{"formula": "molybdenum aluminum phosphide (MoAlP)", "sg": "I4mm, #107", "xc": "DFT-r2SCAN", "reflectance (450 nm) [%]": 55, "reflectance (550 nm) [%]": 54, "reflectance (633 nm) [%]": 51, "reflectance (650 nm) [%]": 50}
{"formula": "VNiCuZn", "sg": "P4mm", "xc": "DFT-r2SCAN", "reflectance (450 nm) [%]": 54, "reflectance (550 nm) [%]": 54, "reflectance (633 nm) [%]": 55, "reflectance (650 nm) [%]": 56}
{"formula": "Sr2ScNi3As4", "sg": "P-4m2", "xc": "DFT-r2SCAN", "reflectance (450 nm) [%]": 36, "reflectance (550 nm) [%]": 35, "reflectance (633 nm) [%]": 39, "reflectance (650 nm) [%]": 40}
{"formula": "Sc4PdZn3", "sg": "P4/mmm", "xc": "DFT-r2SCAN", "reflectance (450 nm) [%]": 41, "reflectance (550 nm) [%]": 45, "reflectance (633 nm) [%]": 51, "reflectance (650 nm) [%]": 52}